Computed values

| Compound | Symmetry | Theory | Result |
|---|---|---|---|
| LaZnFeTiO6 | Pc, no. 7 | r²SCAN+U | distance between the nearest titanium and oxygen atoms 1.78 angstrom; distance between the nearest iron and oxygen atoms 1.86 angstrom; distance between the nearest zinc and oxygen atoms 1.93 angstrom; distance between the nearest lanthanum and oxygen atoms 2.42 angstrom |
| Eu2Sc2Ge2O | I4/mmm, no. 139 | r2SCAN | distance between the nearest scandium and oxygen atoms 2.18 angstrom; distance between the nearest europium and oxygen atoms 2.72 angstrom; distance between the nearest scandium and germanium atoms 2.92 angstrom |
| La2Rh3CuGe4 | P-4m2 | r2SCAN | distance between the nearest rhodium and germanium atoms 2.46 angstrom; distance between the nearest copper and germanium atoms 2.51 angstrom; distance between the nearest lanthanum and germanium atoms 3.28 angstrom |
| WNi5Ir6 | Immm | r2SCAN | distance between the nearest nickel and iridium atoms 2.57 angstrom; distance between the nearest tungsten and iridium atoms 2.63 angstrom |
| ordered Cs0.5Na0.5AlBr4 | R-3, no. 148 | r²SCAN+rVV10 | distance between the nearest aluminum and bromine atoms 2.31 angstrom; distance between the nearest sodium and bromine atoms 2.95 angstrom; distance between the nearest cesium and bromine atoms 3.82 angstrom |
| Pt2PdAl | Fmmm, no. 69 | r2SCAN | distance between the nearest platinum and aluminum atoms 2.52 angstrom; distance between the nearest palladium and aluminum atoms 2.53 angstrom |
| La3NiRh2Sn3 | P-62m | r2SCAN | distance between the nearest nickel and tin atoms 2.75 angstrom; distance between the nearest rhodium and tin atoms 2.93 angstrom; distance between the nearest lanthanum and rhodium atoms 3.07 angstrom |
| CuAuZn2 | I-4m2 | r2SCAN | distance between the nearest gold and zinc atoms 2.65 angstrom; distance between the nearest copper and zinc atoms 2.65 angstrom |
| Mg8RuSn2 | Immm, no. 71 | r2SCAN | distance between the nearest magnesium and ruthenium atoms 2.65 angstrom; first-neighbor distance r(Mg–Mg) 2.90 angstrom; distance between the nearest magnesium and tin atoms 2.96 angstrom |
| Ag2PuO4 | P2/m | r2SCAN | distance between the nearest plutonium and oxygen atoms 1.76 angstrom; distance between the nearest silver and oxygen atoms 2.08 angstrom |
| Sr3Ir2Ga9 | Immm, no. 71 | r2SCAN | distance between the nearest iridium and gallium atoms 2.50 angstrom; first-neighbor distance r(Ga–Ga) 2.67 angstrom; distance between the nearest strontium and gallium atoms 3.16 angstrom |
| C11H12CuMoN2O9P2 | P-1 | r²SCAN+rVV10 | distance between the nearest hydrogen and oxygen atoms 0.98 angstrom; distance between the nearest hydrogen and carbon atoms 1.08 angstrom; distance between the nearest nitrogen and carbon atoms 1.33 angstrom; distance between the nearest phosphorus and oxygen atoms 1.49 angstrom; distance between the nearest molybdenum and oxygen atoms 1.69 angstrom; distance between the nearest copper and oxygen atoms 1.93 angstrom |
| Cd5(BO3)3Cl | Cm | r2SCAN | distance between the nearest boron and oxygen atoms 1.38 angstrom; distance between the nearest cadmium and oxygen atoms 2.17 angstrom; distance between the nearest cadmium and chlorine atoms 2.57 angstrom |
| MgZn3Al | P2_1/m, no. 11 | r2SCAN | first-neighbor distance r(Zn–Zn) 2.51 angstrom; distance between the nearest zinc and aluminum atoms 2.61 angstrom; distance between the nearest magnesium and zinc atoms 2.74 angstrom |
| Ta6Nb2Au | C2/m, no. 12 | r2SCAN | first-neighbor distance r(Ta–Ta) 2.77 angstrom; distance between the nearest tantalum and niobium atoms 2.83 angstrom; distance between the nearest tantalum and gold atoms 2.88 angstrom |
| MnAs4S7 | C2/m | r²SCAN+rVV10 | distance between the nearest arsenic and sulfur atoms 2.28 angstrom; distance between the nearest manganese and sulfur atoms 2.49 angstrom |
| Co2TaIn | Fm-3m, no. 225 | r2SCAN | distance between the nearest cobalt and indium atoms 2.65 angstrom; distance between the nearest cobalt and tantalum atoms 2.65 angstrom |
| Mg3In2Ga | Cmmm, no. 65 | r2SCAN | distance between the nearest magnesium and gallium atoms 2.97 angstrom; distance between the nearest magnesium and indium atoms 3.02 angstrom; first-neighbor distance r(In–In) 3.15 angstrom |
| Y3Ga8 | C2/m, no. 12 | r2SCAN | first-neighbor distance r(Ga–Ga) 2.42 angstrom; distance between the nearest yttrium and gallium atoms 3.01 angstrom |
| SrCeI4 | C2/c, no. 15 | r²SCAN+U | distance between the nearest cerium and iodine atoms 3.34 angstrom; distance between the nearest strontium and iodine atoms 3.36 angstrom |
| KAgTiF6 | P312, no. 149 | r2SCAN | distance between the nearest titanium and fluorine atoms 1.88 angstrom; distance between the nearest silver and fluorine atoms 2.44 angstrom; distance between the nearest potassium and fluorine atoms 2.68 angstrom |
| Ag3RhF7 | Cm, no. 8 | r2SCAN | distance between the nearest rhodium and fluorine atoms 1.94 angstrom; distance between the nearest silver and fluorine atoms 2.15 angstrom |
| C6H5AlO6P2 | P2_1/c, no. 14 | r²SCAN+rVV10 | distance between the nearest hydrogen and oxygen atoms 0.98 angstrom; distance between the nearest hydrogen and carbon atoms 1.08 angstrom; first-neighbor distance r(C–C) 1.39 angstrom; distance between the nearest phosphorus and oxygen atoms 1.51 angstrom; distance between the nearest aluminum and oxygen atoms 1.79 angstrom |
| Cu2CrSe4 | I-42m, no. 121 | r²SCAN+rVV10 | distance between the nearest chromium and selenium atoms 2.26 angstrom; distance between the nearest copper and selenium atoms 2.36 angstrom |
| Ni2TaIn | P4/mmm, no. 123 | r2SCAN | distance between the nearest nickel and tantalum atoms 2.58 angstrom; distance between the nearest nickel and indium atoms 2.81 angstrom |
| Pd2CuGe | Cmcm, no. 63 | r2SCAN | first-neighbor distance r(Cu–Cu) 2.50 angstrom; distance between the nearest palladium and germanium atoms 2.54 angstrom |
| Fr3Ca2Cl7 | I4/mmm, no. 139 | r²SCAN+rVV10 | distance between the nearest calcium and chlorine atoms 2.69 angstrom; distance between the nearest francium and chlorine atoms 3.50 angstrom |
| Cs2PdRh2S4 | Fmmm, no. 69 | r²SCAN+rVV10 | distance between the nearest rhodium and sulfur atoms 2.33 angstrom; distance between the nearest palladium and sulfur atoms 2.35 angstrom; distance between the nearest cesium and sulfur atoms 3.59 angstrom |
| RbBr2F | P4/mmm, no. 123 | r²SCAN+rVV10 | first-neighbor distance r(Br–Br) 2.36 angstrom; distance between the nearest bromine and fluorine atoms 2.47 angstrom; distance between the nearest rubidium and fluorine atoms 2.81 angstrom |
| Y6Sc2Ag | P4_2/mnm, no. 136 | r2SCAN | distance between the nearest yttrium and silver atoms 3.16 angstrom; distance between the nearest yttrium and scandium atoms 3.27 angstrom |
| Ba2Pt2Al | C2/c, no. 15 | r2SCAN | distance between the nearest platinum and aluminum atoms 2.57 angstrom; distance between the nearest barium and platinum atoms 3.27 angstrom |
| Ca4RhAu | C2/c, no. 15 | r2SCAN | distance between the nearest calcium and rhodium atoms 2.88 angstrom; distance between the nearest calcium and gold atoms 3.02 angstrom |